{"formula": "HfZrN2O", "sg": "I4mm", "xc": "RPA@r2SCAN", "mixing enthalpy with respect to I4/mmm Hf2N2O and I4/mmm Zr2N2O [meV per atom]": 0.343}